DFT results

1. Ga2Te3 (space group #9), Te_Ga defect, site 4a at 0.03 0.25 0.5: DD-RSH-CAM triple donor level (+2/+3) above Ev 0.08 eV, triple donor level (+2/+3) below Ec 1.41 eV, double donor level (+1/+2) above Ev 0.20 eV, double donor level (+1/+2) below Ec 1.29 eV, donor level (0/+1) above Ev 0.36 eV, donor level (0/+1) below Ec 1.13 eV
2. ZnSe, Ru_Zn defect, in the growth that favours it most: r2SCAN with HSE06 band edges formation energy in the +2 charge state with the Fermi level at the valence band maximum 0.88 eV, formation energy in the +1 charge state with the Fermi level at the valence band maximum 1.37 eV, formation energy in the 0 charge state with the Fermi level at the valence band maximum 2.48 eV, formation energy in the -1 charge state with the Fermi level at the valence band maximum 4.21 eV